Simulation summary

| formula | case | functional | remark | ¹¹⁵In nuclear quadrupole coupling constant (C_Q) [MHz] | EFG asymmetry parameter η |
|---|---|---|---|---|---|
| underdense amorphous InGaZnO4 of density 4.75 g/cm³ | In atom (bonded to 4 O at 2.01 to 2.10 Å), defect-free, quenched sample 8 | r2SCAN meta-GGA | such values missed their lab check, which had only other elements; a learned potential made the glass | -116 | 0.28 |